First-principles data

Calculations on WTeSe (No. 62) with HSE06+D3 yield an energy of formation of -0.29 eV/atom.
Calculations on Sm2O2(O2) (No. 12) with DFT-r2SCAN (remark: 4f moments left out) yield a net moment of 0.00 μB/atom.
Calculations on BSb3N (No. 150) with DFT-r2SCAN yield a volume of 23.0 Å³/atom.
With DFT-r2SCAN, we obtain for the (110) surface of NbRhGe (F-43m) a surface energy of 2.38 J/m2.
Calculations on a (101)-oriented surface of ZnBeSiTe4 (No. 82) with DFT-r2SCAN yield a surface energy of 0.28 J/m2.
With DFT-r2SCAN, we obtain for MgGaF3 (Pm-3m) a theoretical least direct gap of 4.15 eV.
With G0W0 with spin-orbit coupling, we obtain for K8Bi3Ta5O24 (No. 12) a theoretical band gap of 3.47 eV.
Calculations on CdZnSi2P4 (No. 82) with r2SCANh yield an electronic permittivity of 9.04, a lowest optical vibration at Γ of 87 cm⁻¹ and a highest vibration at Γ, with the longitudinal shift of 518 cm⁻¹.
With r2SCAN+rVV10, we obtain for a (10-17)-oriented surface of NaAcS2 (No. 166) a surface energy of 0.56 J/m2.
With DFT-r2SCAN, we obtain for PdPtS2 (No. 84) (temperature: 300) a lattice thermal conductivity along c at 300 K by the Boltzmann equation in r2SCAN of 23.12 W/(m K).
Calculations on Sr2Rh (No. 87) with DFT-r2SCAN yield an energy of formation of -0.15 eV/atom.
With r2SCAN+rVV10, we obtain for GaAlSi6As2 (R3m) a theoretical band gap of 0.69 eV.